First-principles data

TiN (Fm-3m), freestanding (100) thin film (t = 0.21 nm), 1 ML thick; RPBE on rescaled r2SCAN geometries; maximum atomic magnetic moment: 0.73 μ_B; minimum local magnetic moment (negative if antiparallel to the largest): -0.08 μ_B; sum of local magnetic moments per 2-atom cell: 0.65 μ_B
incorporated water (one molecule, as H2O or two hydroxyls) in InGaZnO4 glass cooled at 270 K ps⁻¹, charge 0, as two hydroxyls, with O bonded to Ga at 1.91 Å, In at 2.22 Å, Zn at 2.35 Å, and O bonded to Zn at 2.00 Å, Zn at 2.06 Å, In at 2.25 Å; r²SCAN (remark: a learned potential made the glass); highest local vibrational mode frequency of the defect (harmonic, frozen host): 3528 cm⁻¹; mean Bader charge on those oxygen atoms: -1.27 e